DFT results

| Formula | Space group | Theory | Result |
|---|---|---|---|
| Mo1 S4 Se2 W2 | P6̄m2 | r²SCAN+rVV10 | nearest-neighbour bond length d(W–S) 2.42 Å; nearest-neighbour bond length d(Mo–Se) 2.51 Å |
| Cu2MnGeSe4 | Pmn21 | r2SCAN | nearest-neighbour bond length d(Ge–Se) 2.39 Å; nearest-neighbour bond length d(Cu–Se) 2.40 Å; nearest-neighbour bond length d(Mn–Se) 2.52 Å |
| Bi4 S5 Te1 | C2/m | r²SCAN+rVV10 | nearest-neighbour bond length d(Bi–S) 2.56 Å; nearest-neighbour bond length d(Bi–Te) 3.13 Å |
| Ca1 La2 S4 | I4̄2d | r2SCAN | nearest-neighbour bond length d(Ca–S) 2.88 Å; nearest-neighbour bond length d(La–S) 2.90 Å |
| Cr1 Nd1 S3 | Pnma | r2SCAN | nearest-neighbour bond length d(Cr–S) 2.37 Å; nearest-neighbour bond length d(Nd–S) 2.94 Å |
| Ge2 Ho1 Ir1 | Immm | r2SCAN | smallest germanium–germanium separation d_min 2.45 Å; nearest-neighbour bond length d(Ir–Ge) 2.45 Å; nearest-neighbour bond length d(Ho–Ge) 2.92 Å; nearest-neighbour bond length d(Ho–Ir) 3.15 Å |
| Ag1 Rb1 S3 U1 | Cmcm | r²SCAN+rVV10 | nearest-neighbour bond length d(Ag–S) 2.47 Å; nearest-neighbour bond length d(U–S) 2.75 Å; nearest-neighbour bond length d(Rb–S) 3.32 Å |
| Na4 Np1 O5 | I4/m | r2SCAN | nearest-neighbour bond length d(Np–O) 2.00 Å; nearest-neighbour bond length d(Na–O) 2.33 Å |
| Ba3 O5 V1 | P4/ncc | r²SCAN+U | nearest-neighbour bond length d(V–O) 1.79 Å; nearest-neighbour bond length d(Ba–O) 2.61 Å |
| Al1 Ca1 H1 Si1 | P3m1 | r2SCAN | nearest-neighbour bond length d(Al–H) 1.73 Å; nearest-neighbour bond length d(Ca–H) 2.42 Å; nearest-neighbour bond length d(Al–Si) 2.44 Å |
| Sr2YFe3O8 | P4/mmm | r²SCAN+U | nearest-neighbour bond length d(Fe–O) 1.84 Å; nearest-neighbour bond length d(Y–O) 2.38 Å; nearest-neighbour bond length d(Sr–O) 2.63 Å |
| La2 O2 Se1 | P6₃/mmc | r2SCAN | nearest-neighbour bond length d(La–O) 2.42 Å; nearest-neighbour bond length d(La–Se) 3.16 Å |
| layered perovskite K₂SrTa₂O₇ | - | r2SCAN | nearest-neighbour bond length d(Ta–O) 1.85 Å; nearest-neighbour bond length d(K–O) 2.72 Å; nearest-neighbour bond length d(Sr–O) 2.76 Å |
| C1 F2 Gd2 | P3̄m1 | r2SCAN | nearest-neighbour bond length d(Gd–F) 2.42 Å; nearest-neighbour bond length d(Gd–C) 2.55 Å |
| B4 S7 Sr1 | Pmn2₁ | r2SCAN | nearest-neighbour bond length d(B–S) 1.89 Å; nearest-neighbour bond length d(Sr–S) 3.13 Å |
| Au4 Ca1 Sb2 | Pnma | r2SCAN | nearest-neighbour bond length d(Au–Sb) 2.81 Å; smallest gold–gold separation d_min 2.84 Å; nearest-neighbour bond length d(Ca–Au) 3.02 Å |
| K2 Ni1 P2 | Cmcm | r2SCAN | smallest phosphorus–phosphorus separation d_min 2.18 Å; nearest-neighbour bond length d(Ni–P) 2.24 Å; nearest-neighbour bond length d(K–Ni) 3.23 Å; nearest-neighbour bond length d(K–P) 3.30 Å |
| As1 Se1 Sm1 | P4/nmm | r2SCAN | smallest arsenic–arsenic separation d_min 2.80 Å; nearest-neighbour bond length d(Sm–Se) 2.93 Å |
| RbBS2 | R-3c | r²SCAN+rVV10 | nearest-neighbour bond length d(B–S) 1.77 Å; nearest-neighbour bond length d(Rb–S) 3.31 Å |
| Cu1 Mn1 O6 Te1 | P4₂nm | r²SCAN+U | nearest-neighbour bond length d(Mn–O) 1.93 Å; nearest-neighbour bond length d(Te–O) 1.93 Å; nearest-neighbour bond length d(Cu–O) 2.00 Å |
| K2MnTe2 | Ibam | r²SCAN+rVV10 | nearest-neighbour bond length d(Mn–Te) 2.73 Å; nearest-neighbour bond length d(K–Te) 3.50 Å |
| Al1 Ga2 Te3 | C2/m | r²SCAN+rVV10 | smallest gallium–gallium separation d_min 2.43 Å; nearest-neighbour bond length d(Ga–Al) 2.47 Å; nearest-neighbour bond length d(Al–Te) 2.64 Å; nearest-neighbour bond length d(Ga–Te) 2.67 Å |
| La3Bi5O12 | I-43m | r2SCAN | nearest-neighbour bond length d(Bi–O) 2.07 Å; nearest-neighbour bond length d(La–O) 2.40 Å |
| Mo2 Te6 W1 | P3m1 | r²SCAN+rVV10 | nearest-neighbour bond length d(Mo–Te) 2.72 Å; nearest-neighbour bond length d(W–Te) 2.72 Å |
| Ba1 O4 S1 | Pnma | r2SCAN | nearest-neighbour bond length d(S–O) 1.47 Å; nearest-neighbour bond length d(Ba–O) 2.78 Å |
| O8 Ru1 Sr4 Ti1 | Cmmm | r2SCAN | nearest-neighbour bond length d(Ti–O) 1.94 Å; nearest-neighbour bond length d(Ru–O) 1.97 Å; nearest-neighbour bond length d(Sr–O) 2.46 Å |
| Se8 V3 W1 | Cm | r²SCAN+rVV10 | nearest-neighbour bond length d(V–Se) 2.48 Å; nearest-neighbour bond length d(W–Se) 2.51 Å |
| Ca5 O6 Zn1 | C2/m | r2SCAN | nearest-neighbour bond length d(Zn–O) 2.27 Å; nearest-neighbour bond length d(Ca–O) 2.34 Å |
| Co1 Cr1 La2 O6 | R3̄ | r²SCAN+U | nearest-neighbour bond length d(Co–O) 1.93 Å; nearest-neighbour bond length d(Cr–O) 1.97 Å; nearest-neighbour bond length d(La–O) 2.42 Å |
| Ag2 F6 Ni1 | P4₂/mnm | r²SCAN+U | nearest-neighbour bond length d(Ni–F) 1.91 Å; nearest-neighbour bond length d(Ag–F) 2.09 Å |
| O4 Sr1 Te1 | Pbcn | r2SCAN | nearest-neighbour bond length d(Te–O) 1.85 Å; nearest-neighbour bond length d(Sr–O) 2.50 Å |
| Ba2Ca2Cu3HgO8 | P4/mmm | r2SCAN | nearest-neighbour bond length d(Cu–O) 1.93 Å; nearest-neighbour bond length d(Hg–O) 1.98 Å; nearest-neighbour bond length d(Ca–O) 2.48 Å; nearest-neighbour bond length d(Ba–O) 2.72 Å |